Simulation summary

Within HISS, interstitial oxygen near the interface between amorphous HfO2 and the underlying amorphous In3GaZn2O8 (4.3 Å into the amorphous In3GaZn2O8 from interface 2, bonded to 2 In + 2 Zn at charge +2, bonded to 3 In + 1 Zn at charge -2) (remark: one site in one model; a metastable level in HSE06; includes a wider rearrangement of the stack; not converged with the cell's size; the same calculation in HSE06 missed its lab check) is found to have a -1/-2 CTL referenced to the VBM of amorphous In3GaZn2O8 of 1.29 eV.